{"formula": "layered hexagonal (held flat) GaN with Sc on 8.33% of the cation sites", "case": "clamped to the wurtzite phase's (0001) plane at +1% biaxial strain, one quasi-random Ga44Sc4N48 cell", "xc": "r2SCAN+rVV10", "V/N_cation [Å³]": 22.30, "c/a ratio": 1.517, "σ_in-plane, mean (+ tensile, − compressive) [GPa]": -14.0}
{"formula": "substitutional Sb at a top-layer Al site of the Al/Ni-terminated NiAl(110) surface", "xc": "RPBE on rescaled rev-vdW-DF2 geometries", "remark": "the same calculation in rev-vdW-DF2 missed its lab check on pure metals", "E_form(Sb_Al) with respect to SbH3(g) − 3/2 H2(g) and solid Al [eV]": -1.01, "E_seg (vs. equivalent site 4.2 Å deep, negative when this site is preferred) [eV]": -2.09}
{"formula": "gas-phase ion-pair formation e⁻ + HfCl2(OMe)2 → HfCl(OMe)2⁺ + Cl⁻ + e⁻", "xc": "ωB97M-V//ωB97X-D3(BJ)", "remark": "not checked against measurements", "thermochemical threshold at 0 K [eV]": 8.27}
{"formula": "HfCl4 on the unhydrogenated diamond(100) (2×1) surface with symmetric C–C dimers", "case": "molecularly adsorbed at 0.99 per nm²", "xc": "r2SCAN+rVV10", "remark": "a lower magnetic state wasn't used", "surface preparation energy (distortion to the adsorption geometry) [eV]": 0.95, "energy cost of distorting the adsorbate from its free geometry to its adsorbed geometry [eV]": 1.56, "interaction energy of adsorbate and substrate frozen in their adsorbed geometries [eV]": -4.12, "E_ads,nl (nonlocal dispersion part of the adsorption energy) [eV]": -0.61, "ΔZPE_ads [eV]": 0.03, "harmonic wavenumber of the highest-frequency adsorbate mode [1/cm]": 379}